Computed values

When orthorhombic Mg14FeVO16 (Pmmm, orthorhombic) is calculated with r²SCAN+U, the mean atomic volume is 9.4 Å3/atom.